β-Si3N4 (space group P63/m), C on N's site next to interstitial O, charge 0, Cs symmetry, atom: the defect's C, with 1 O and 3 Si as neighbours by RPBE at r2SCAN's lattice -> single-atom (Einstein) wavenumber (stiffest axis, with all other atoms held) 872 cm-1
monoclinic HfO2, substitutional silicon on the hafnium site adjacent to nitrogen in an interstitial position (Si_Hf–N_i), charge +3, C1 symmetry, atom: the defect's N, with 3 O, 1 Si and 1 Hf as neighbours by r2SCAN meta-GGA -> single-atom (Einstein) wavenumber (stiffest axis, with all other atoms held) 1013 cm-1, single-atom (Einstein) wavenumber (middle axis, with all other atoms held) 767 cm-1, single-atom (Einstein) wavenumber (softest axis, with all other atoms held) 700 cm-1
4H-SiC (space group P63mc), substitutional arsenic on the silicon site adjacent to antisite carbon on the silicon sublattice (As_Si–C_Si), 4H polytype, charge +1, C1 symmetry, atom: the defect's C, with 4 C as neighbours by r2SCAN meta-GGA (remark: the defect has a further local mode, which wasn't calculated) -> single-atom (Einstein) wavenumber (stiffest axis, with all other atoms held) 705 cm-1, single-atom (Einstein) wavenumber (middle axis, with all other atoms held) 695 cm-1, single-atom (Einstein) wavenumber (softest axis, with all other atoms held) 690 cm-1
low quartz (SiO2), substitutional fluorine on the oxygen site adjacent to an oxygen vacancy (F_O–V_O), charge 0, C1 symmetry, atom: the defect's F, with 1 Si as neighbours by r2SCAN meta-GGA -> single-atom (Einstein) wavenumber (stiffest axis, with all other atoms held) 704 cm-1, single-atom (Einstein) wavenumber (middle axis, with all other atoms held) 235 cm-1, single-atom (Einstein) wavenumber (softest axis, with all other atoms held) 219 cm-1
c-Si, substitutional nitrogen atom adjacent to nickel in an interstitial position (N_Si–Ni_i), charge +1, Cs symmetry, atom: the defect's N, with 3 Si and 1 Ni as neighbours by r2SCAN meta-GGA (remark: the structure may be metastable in r2SCAN; further local modes may be missing) -> single-atom (Einstein) wavenumber (stiffest axis, with all other atoms held) 586 cm-1, single-atom (Einstein) wavenumber (middle axis, with all other atoms held) 427 cm-1, single-atom (Einstein) wavenumber (softest axis, with all other atoms held) 392 cm-1
α-Al2O3 (space group R-3c), N on O's site next to a vacancy of O, charge +1, C1 symmetry, atom: the defect's N, with 4 Al as neighbours by r2SCAN meta-GGA -> single-atom (Einstein) wavenumber (stiffest axis, with all other atoms held) 849 cm-1, single-atom (Einstein) wavenumber (middle axis, with all other atoms held) 690 cm-1, single-atom (Einstein) wavenumber (softest axis, with all other atoms held) 538 cm-1